[transition-state theory on optB88-vdW//r2SCAN+rVV10] chlorine-functionalized SiO₂(101) in the α-cristobalite phase with 4.9 Cl per nm², reaction Mo(CO)6 → Mo(CO)5* + CO, in-plane cell area 1.63 nm², pressure of the gas 10 Pa (remark: r2SCAN+rVV10 missed its lab check on sticking probabilities): Arrhenius Ea of the reaction from the adsorbed state at 250 °C = 1.43 eV, log10 k_fwd (k_fwd in s⁻¹, adsorbed reactant) at 250 °C = 0.2, log10(k_−1/s⁻¹) for the reverse step at 250 °C = 10.5, log10 of the reactive uptake coefficient at 250 °C = -12.0